Simulation summary

Ti migration along the hcp Ru (11-22)[1-100] symmetric tilt GB; DFT (r2SCAN) (remark: this method missed its lab check); Ea along [1-100], with any defect formation energy included: 4.12 eV; Ea along [11-2-3], with any defect formation energy included: 3.56 eV; activation energy difference relative to bulk diffusion, along the easiest direction: -1.50 eV; activation energy in the easiest direction minus the bulk value, plus the segregation energy: -1.78 eV
a-InGaZnO4 surface at a coverage of 6.9 OH/nm², band of the rock of CH3 bonded to C (the highest in wavenumber of 4 such; one mode per cell) at the reacting site before the step O-AlMe(OiPr)* + H2O → O-Al(OH)(OiPr)* + CH4 (earlier: AlMe2(OiPr) monomer binds at O-H and loses Me as CH4), 1.2 nm² surface cell; rev-vdW-DF2 (remark: such values missed their lab check in r2SCAN+rVV10; one small patch, and a learned potential made the glass); harmonic wavenumber: 1163 cm-1
SiHCl3 adsorbate on RhSi(011) in the MnP structure type (axis setting b < a < c), Si-terminated and precovered with 10.1 F atoms per nm², supercell area of 1.58 nm²; r²SCAN+rVV10//rev-vdW-DF2 (remark: the same calculation in rev-vdW-DF2 missed its lab check on clean surfaces; the surface itself rearranges; the layer rearranges into a lower form than its reference; may include a further rebuilding of the surface); Ead (negative = bound): -0.58 eV
low quartz (silica), complex of hafnium incorporated on the silicon sublattice and germanium incorporated on the silicon sublattice (Hf_Si–Ge_Si), charge -1, spin 1/2, about C1 symmetry, nucleus: Si with 4 O at 1.59 to 1.63 Å, 3.08 Å from the atom with the most spin; hybrid DFT (HSE06) (remark: a lower, rearranged state exists); site spin magnetisation (Voronoi-cell integration): 0.004 electrons; s-orbital spin population in the atom's PAW sphere: 0.001 electrons; p-projected spin magnetization within the atom's PAW sphere: 0.002 electrons; integrated d spin density inside the atomic PAW sphere: 0.001 electrons
m-zirconia, complex of lanthanum incorporated on the zirconium sublattice and hafnium incorporated on the zirconium sublattice (La_Zr–Hf_Zr), charge 0, spin 1/2, about C1 symmetry, nucleus: O with 1 O at 2.11 Å, 3 Zr at 2.21 to 2.25 Å and 1 Hf at 2.50 Å, 2.11 Å from the atom with the most spin; r²SCAN on HSE06 geometries (remark: a lower, rearranged state exists); e²qQ/h for ¹⁷O: -6.87 MHz; site spin magnetisation (Voronoi-cell integration): 0.445 electrons
amorphous In-Ga-Zn oxide (In:Ga:Zn = 2:3:1), O atom (bonded to 1 In, 1 Ga and 1 Zn; 2.86 Å from the defect) at an O vacancy holding one H (charge -1; as H on metal; the missing O was bonded to 2 In, 1 Ga and 1 Zn; nearest metals In at 2.1 Å, Zn at 2.1 Å, Ga at 2.3 Å, In at 2.9 Å and Ga at 3.4 Å); DFT (r2SCAN) (remark: such values missed their lab check; a learned potential made the glass; it may ionize in a larger cell; metals trap two of the electrons, and in HSE06 such forms are almost never as stable as charge +1); ¹⁷O QCC (C_Q): 4.12 MHz; asymmetry parameter of the nuclear quadrupole interaction: 0.46
shorted MIM capacitor with a wurtzite Al0.67Sc0.33N(0001) dielectric and Mo(110) electrodes, 8 cation planes thick, ordered alloy with zigzag chains of the rarer cation, bcc Mo strained to fit the film, abrupt single-domain model, polarized from bottom to top, with one N moved from the film's outermost layer into the electrode at the top interface, one per 83 Å², neutral cell, planes counted from the interface that the polarization points away from; r²SCAN+rVV10 (remark: not checked against measurements); electronic density of states D(EF) in cation layer 7: 0.016 per eV per cation; electronic density of states D(EF) in cation layer 8: 0.075 per eV per cation
one additional Br atom incorporated in an amorphous TaN matrix, in one cell, at the most stable site, with nearby atoms Ta 2.55, N 2.81, N 2.84, N 2.86, Ta 2.86, Ta 2.92, Ta 3.00, Ta 3.06, Ta 3.14 Å away, without zero-point energy; RPBE on rescaled r²SCAN geometries (remark: not checked against measurements; a learned potential made the glass); E_sol (most stable site, per atom, vs. Br2 gas): 0.45 eV
HfO2 (Pca21), C on O's site next to Si on Hf's site, charge +2, at a 4-fold site of O, C1 symmetry, local vibrational mode: the highest of 3, shared by the defect's C and Si; PBEsol at r²SCAN's lattice (remark: its lab check passed, but had no case like this; the structure may be metastable in r2SCAN); harmonic frequency calculated in the 96-atom host supercell with one k-point: 944 cm-1
near-interfacial O vacancy in the Al2O3/GaAs(001) heterostructure (Ga-terminated substrate), 0.1 Å into the amorphous Al2O3 from interface 2, the lower cation-terminated (001) face of GaAs against Al2O3, at a site bonded to 1 Al + 2 Ga; HISS (remark: one site in one model; a lower structure may be missing; the same calculation in HSE06 missed its lab check); effective U for charge state +1: -0.83 eV
gaseous BMe(NH3), name: ammine(methyl)boron; binary-encounter-Bethe (BEB) theory on G0W0 levels//ωB97X-D3(BJ) (remark: not checked against measurements); electron-impact total ionization cross section (TICS) at 50 eV: 9.81 Å²; electron-impact total ionization cross section (TICS) at 70 eV: 9.95 Å²; electron-impact total ionization cross section (TICS) at 100 eV: 9.37 Å²; electron-impact total ionization cross section (TICS) at 200 eV: 7.14 Å²; electron-impact total ionization cross section (TICS) at 500 eV: 4.08 Å²; electron-impact total ionization cross section (TICS) at 1000 eV: 2.44 Å²
the gas-phase abstraction Rh(MeCp)(chd) + O → Rh(cyclo[CH2CHCHCHCHCH])(MeCp) + OH, chd: 1,3-cyclohexadiene; r²SCAN-D4//ωB97X-D3(BJ) (remark: the same calculation in ωB97M-V missed its lab check on activation energies; the saddle lies below the separated products); TS enthalpy relative to isolated reactants (triplet surface, T = 298 K): -215.7 kJ/mol